DFT results

| compound | space group | case | theory | remark | result | experiment |
|---|---|---|---|---|---|---|
| Co4Cu3Al7 | P3m1 | - | EAM (force field) | doubtful: it relaxed to a cell whose proportions differ from the given one's by over 8% | V/N 14 Å3/atom | - |
| NbMo7N8 | P3m1 | - | LAK | - | theoretical band-gap energy 0.0 eV | - |
| ordered In0.25Ga0.375Al0.375N | Cm | uniaxial strain ε = +1.5% along [001] | PBE | - | theoretical band-gap energy 1.2 eV | - |
| rocksalt LiBr | - | - | PBEsol | - | length of lattice vector a 5.410 Å; theoretical density 3.644 g/cc; average nearest-neighbour interatomic distance 2.705 Å | a = 5.42 Å (fcc, 0 K, extrapolated from room temperature to static limit, zero-point motion removed), density = 3464 kg/m³ (298 K) |